We ran r2SCAN+rVV10 on MoCl5 adsorbed on a full inhibitor layer of iodoethane (bound by EtI + H* → C2H5* + HI; 4.5 per nm²), less one molecule per cell, on a-Al₂O₃ with a surface OH coverage of 7.2 per nm² (1.11 nm² cell) (remark: a better pose may have been missed; one patch of a glass that a learned potential made; the slab has a lower form) and found that its nearest-neighbour distance from the molecule's Cl to surface Al is 3.77 angstrom, its height of the precursor Mo atom above the topmost heavy atom of the undisturbed layer is 1.5 angstrom and its adsorbate net charge from Bader analysis is -0.04 e.